Calculated properties

Calculations on the reaction C2H2(g) → C2H2* (addition to dangling bonds; one C atom bonds to each site) at an atom of a step's edge and a top atom bonded to it (bare C and bare Si) on otherwise H-covered 4H-SiC(0001) with bilayer steps (2.62 nm² cell) with r2SCAN+rVV10 yield a ZPE correction to the activation barrier, relative to the adsorbed state of -0.02 eV, a ZPE correction to the transition state energy, referenced to the separated reactants of 0.03 eV, a zero-point energy correction to the adsorption energy before reaction of 0.04 eV and a change in zero-point energy from the separated reactants to the product of 0.17 eV.
Calculations on the reaction N-SiH2Cl* + NH2 → N-SiHCl* + NH3 (hydrogen abstraction by a radical; following N-H* + SiH2Cl2 → N-SiH2Cl* + HCl; the grafted Si is bonded to one NH of the surface) on β-Si3N4(0001) with 6.0 NH2 and 6.0 NH per nm² (1.50 nm² cell) with r2SCAN+rVV10 yield a ZPE correction to the activation energy relative to the adsorbed state of -0.02 eV, a ZPE correction to the TS energy (relative to separated reactants) of 0.03 eV and a vibrational zero-point energy of the separated products relative to the separated reactants of 0.15 eV.
With r2SCAN+rVV10, we obtain for the reaction O-H* + SiCl4 → O-SiCl3* + HCl (first ligand exchange) on amorphous SiO2 with 4.1 OH per nm² (1.45 nm² cell) (remark: one patch of a glass that a learned potential made) a ZPE correction to the activation barrier, relative to the adsorbed state of -0.02 eV, a ZPE correction to the transition state energy, referenced to the separated reactants of -0.01 eV, a zero-point energy correction to the adsorption energy before reaction of 0.01 eV and a zero-point vibrational contribution to the energy of reaction, from isolated reactants to isolated products of -0.13 eV.
With r2SCAN+rVV10, we obtain for the ligand transfer F* + Hacac → acac* + HF, which hands acac to a top Zr atom (originally bonded to 6 F) on β-ZrF4(-111) (1.80 nm² cell) a ZPE correction to the activation energy from the adsorbed state of -0.12 eV, a ZPE correction to the transition-state energy (vs. separated reactants) of -0.09 eV, a zero-point correction to the adsorption energy before reaction of 0.03 eV and a difference in zero-point vibrational energy between the separated products and the separated reactants of -0.09 eV.
With r2SCAN+rVV10, we obtain for the reaction SiHCl3(g) → SiHCl2* + Cl* (dissociative adsorption) at the two atoms of one dimer (bare Ge and bare Ge) on otherwise H-covered Ge(001)-2×1 (2.56 nm² cell) a ZPE correction to the activation barrier, relative to the adsorbed state of -0.01 eV, a ZPE correction to the transition state energy, referenced to the separated reactants of -0.01 eV, a zero-point energy correction to the adsorption energy before reaction of 0.01 eV and a change in zero-point energy from the separated reactants to the product of 0.01 eV.
With r2SCAN+rVV10, we obtain for the reaction SiH4(g) + Cl* → SiH3* + HCl(g) (exchange with a surface group; the two bonds swap partners) at a surface Si atom on Cl-terminated Si(110) (1.25 nm² simulation cell) (remark: includes the strain of a crowded layer) a ZPE correction to the activation barrier, relative to the adsorbed state of -0.04 eV, a ZPE correction to the transition state energy, referenced to the separated reactants of -0.02 eV, a zero-point energy correction to the adsorption energy before reaction of 0.02 eV and a zero-point vibrational contribution to the energy of reaction, from isolated reactants to isolated products of 0.00 eV.
With r2SCAN+rVV10, we obtain for the etch step Cl2(g) → Cl (on a further Si) + Cl (on a further Si), with the surface's Ge-Si and Ge-Si parted (the first reaction of Cl2 near the Ge-Ge back bond of (*Ge)2(*SiH)GeH) on Si0.5Ge0.5(100)-(2×1) with one H per dimer atom (in-plane supercell area: 1.22 nm2) (remark: one random arrangement of the alloy) a ZPE correction to the activation energy from the adsorbed state of 0.00 eV, a ZPE correction to the transition-state energy (vs. separated reactants) of 0.00 eV and a zero-point correction to the adsorption energy before reaction of 0 eV.
With r2SCAN+rVV10, we obtain for the reaction Ga (adatom) + Ge (top layer) → Ga (top layer) + Ge (adatom) (an adatom's exchange into the top layer) on adsorbate-free Ge(001)-(2×1) (2.56 nm² simulation cell) a zero-point vibrational energy correction to the barrier height of -0.01 eV and a ΔZPE of reaction of 0.00 eV.
Calculations on the reaction C2H5* → H* + C2H4(g) (β-hydride elimination; the group's β H atom goes to a surface Ga atom that is two bonds from its site) at two bonded surface atoms (Ga-C2H5 and N-H) on otherwise clean GaN(10-10) (1.32 nm² cell) with r2SCAN+rVV10 yield a zero-point vibrational energy correction to the barrier height of -0.15 eV and a change in zero-point energy on reaction to the separated products of -0.20 eV.
With r2SCAN+rVV10, we obtain for the etch step *CuF + *F → CuF2(g) (the Cu is an adatom, and takes F from the terrace) on Cu(100) with 8.9 F/nm² on the terrace (in-plane supercell area: 1.01 nm2) (remark: the saddle may be that of another motion) a ΔE_ZPE for the activation barrier of 0.00 eV.
Calculations on the etch step *Mo + *O → MoO(g) (the Mo is an adatom, and takes O from the terrace) on Mo(110) with 0.9 O/nm² on the terrace (in-plane supercell area: 1.12 nm2) with r2SCAN+rVV10 yield a ΔE_ZPE for the activation barrier of -0.01 eV.
With r2SCAN+rVV10, we obtain for the ligand transfer O* + SOCl2 → O-SOCl* + Cl*, which hands Cl to a top Hf atom (originally bonded to 6 O) on bare monoclinic HfO2(-111) (1.31 nm² cell) (remark: the saddle covers only a later part of the step) a ZPE correction to the activation energy from the adsorbed state of -0.01 eV and a ZPE correction to the transition-state energy (vs. separated reactants) of 0.03 eV.
Calculations on the etch step *AlF + HF(g) → *AlF-F + H (on 1 N) (HF splitting its H-F bond) on AlN(10-10) with each surface Al terminated by one F and each surface N by one H (lateral cell size: 0.93 nm²) with r2SCAN+rVV10 (remark: the saddle covers only a later part of the step) yield a zero-point energy correction to the barrier relative to the adsorbed reactant of -0.06 eV and a zero-point energy correction to the TS energy with respect to the isolated reactants of 0.01 eV.